Computed values

When MgCu5 (space group No. 216) is calculated with r²SCAN, the magnetic moment is 0.00 μ_B/atom. We ran r²SCAN on interstitial Se in Mg2As2O7·2H2O (space group P21/c) (remark: with the framework broken) and found that its binding energy (BE) of one additional Se atom is -2.82 eV. We ran r²SCAN on Rh2Pt (space group No. 62) and found that its V/N is 14.2 Å3/atom. When gasparite-(La) (LaAsO4) is calculated with r²SCAN, the bulk modulus B_0 is 106 GPa. We ran r²SCAN+rVV10 on the (100) surface of LiAlO2 (space group P41212) and found that its semilocal EA is 1.51 eV and its semi-local DFT ionization potential (IP) is 6.98 eV. When the (10-11) facet of benitoite (BaTiSi3O9) is calculated with r²SCAN (remark: perhaps lowered by a distortion), the specific surface energy is 1.33 J/m². When HfPtZn2 (space group No. 63) is calculated with r²SCAN, the heat of formation is -0.68 eV per atom. We ran r²SCAN+U on Lu2MnTiO6 (space group No. 14) and found that its maximum magnetic moment on an individual atom is 4.15 Bohr magnetons, its J_s is 0.00 T and its energy of the lowest non-ferromagnetic order relative to the ferromagnetic state is -2 meV per magnetic atom. When a Cs2Zn3SnP4(010) slab (space group No. 8) is calculated with band alignment (HSE06, as a correction to r²SCAN+rVV10) (remark: a learned potential puts a cut that couldn't be used 0.06 J/m² lower), the minimum band offset relative to CdTe (HSE06) is -2.32 eV, the VBO for holes coming from CdTe (HSE06, most stable face) is -2.32 eV and the HSE06 conduction band offset relative to CdTe for the most stable surface is 1.56 eV. When KZnBi (space group No. 187) is calculated with r²SCAN+rVV10, the V/N is 33.1 Å3/atom. When Cl at an interstitial site in Mn3Sn2Ge (space group No. 191) is calculated with r²SCAN, the binding energy (BE) of one additional Cl atom is -0.64 eV, the excess volume of the cell with one added Cl atom over the pristine cell is 19.3 Å^3 and the change in the cell's net magnetic moment due to a single chlorine interstitial is 2.94 Bohr magnetons. When Li6Bi2O7 (space group No. 14) is calculated with r²SCAN, the magnetic moment is 0.00 μ_B/atom. When GaGeTe (space group No. 166) is calculated with HSE06, the calculated smallest valence-to-conduction band separation at the same k-point is 0.75 eV and the calculated energy gap including spin-orbit interaction is 0.66 eV. We ran HSE06+D3 on CuBeGaSe3 (space group No. 20) and found that its calculated band gap is 2.35 eV. When AlZr4N3 (space group No. 194) is calculated with PBEsol, the bulk modulus B_0 is 192 GPa. When Ca2Cl3F (space group No. 72) is calculated with G0W0 from r²SCAN, the calculated G₀W₀ quasiparticle band gap is 8.13 eV. When columbite-type MgV2O6 (space group No. 60) is calculated with SCAN, the ρ_calc is 4.11 g/cm3. When a Sc6AsSe5(131) slab (space group No. 12) is calculated with PBEsol, the work function Φ is 3.28 eV. When a CeSn3(111) slab (space group No. 221) is calculated with r²SCAN (remark: on (111), O next to Ce, H to Ce and Sn), the ΔE‡_diss(H2O*, r²SCAN) is 0.88 eV, the DFT-r2SCAN reaction barrier for H2O dissociation starting from the free molecule and clean surface is 0.02 eV, the r2SCAN dissociative adsorption energy of H2O (adjacent fragments) is -0.69 eV and the transition-state (TS) energy for H2O splitting at the r2SCAN level is 0.022 eV. We ran HSE06+D3 on Sr3Ga2O6 (space group No. 139) and found that its magnetic moment is 0.00 μ_B/atom. We ran a fit to the RPA's screening (on r²SCAN's bands) on BaErAgS3 (space group No. 12) and found that its screening wavenumber is 1.28 Å⁻¹. When Cs4VCl6 (space group No. 167) is calculated with r²SCAN+rVV10, the ρ_calc is 3.53 g/cm3, the decomposition energy (negative if stable) is 34 meV/atom and the E_coh per atom is 3.64 eV per atom. When ScAgSn (space group No. 46) is calculated with r²SCAN+rVV10, the elongation of the Wulff polyhedron is 1.01, the flatness of the crystal's equilibrium form is 1, the dominant facet family's share of the equilibrium crystal shape (ECS) area is 26 %, the surface energy weighted by Wulff facet area fractions is 1.33 J/m², the formation energy of a 5 nm nanoparticle is -0.297 eV per atom and the equilibrium crystal shape (ECS) sphericity Ψ is 0.96. When Mg3Rh2Al (space group No. 227) is calculated with r²SCAN, the heat of formation is -0.62 eV per atom. When a LiB(21-30) slab (space group No. 194) is calculated with r²SCAN, the specific surface energy is 0.84 J/m². We ran r²SCAN on the (331) surface of ZrNi4In (space group F-43m) and found that its specific surface energy is 2.03 J/m². When a LaAu(010) slab (space group No. 63) is calculated with r²SCAN (remark: on (010), next to La), the r2SCAN dissociative adsorption energy of NH3 (adjacent fragments) is -1.80 eV. We ran r²SCAN on Cu2HgO4 (space group No. 2) and found that its magnetic moment is 0.00 μ_B/atom. When In2TeS2 (space group No. 109) is calculated with an optimally tuned hybrid (PBE-based), the tuned short-range exact-exchange admixture is 35.0 % and the spread of the Wannier function used for tuning is 3.01 Å². We ran the study of adsorption in HSE06 (starting from r²SCAN+rVV10's structures) on a chalcopyrite ZnSiP2(110) slab (space group No. 122) and found that its HSE06 adsorption energy of O is 0.33 eV, its HSE06 adsorption energy of S is 0.05 eV and its E_ads(O) − E_ads(S) (HSE06) is 0.28 eV. We ran r²SCAN on ordered Cd0.25Zn0.75O (space group No. 156) and found that its ρ_calc is 6.02 g/cm3, its decomposition energy (negative if stable) is 55 meV/atom and its E_coh per atom is 3.57 eV per atom. When ScHf2Sb (space group No. 82) is calculated with r²SCAN+rVV10, the ρ_calc is 9.70 g/cm3, the decomposition energy (negative if stable) is 73 meV/atom, the E_coh per atom is 5.64 eV per atom and the total DOS at the Fermi energy is 0.79 per eV per atom.